DFT results

ZrRuFeSn (F-43m), neutral Sn vacancy defect (Vac$_\text{Sn}$), 32-atom cell by MS0 (remark: doubtful) -> total magnetization of the cell 4 μ_B, max. atomic spin moment m$_s$ 1.904 μ_B
Fe$_2$TlSe$_2$ (I4/mmm), (100) face, 3.6 Å film by r2SCAN -> surface formation energy 0.5 J/m^2
ZnAl2O4 spinel (Fd-3m), Ti substituting for Zn, 1 in 8 by r2SCAN -> cell parameter a 8.104 Å, mean distance between the dopant and its 4 nearest neighbours 2.026 Å, change in average atomic volume 0.929 %
Ag$_2$Au$_6$Sn (Imm2) by r2SCAN -> calculated density 15.49 g/cm^3, average nearest-neighbor distance 2.906 Å, cell parameter a 4.179 Å, unit-cell edge length b 8.821 Å, lattice parameter c 8.819 Å, average nearest-neighbor distance around Au (CN = 12) 2.942 Å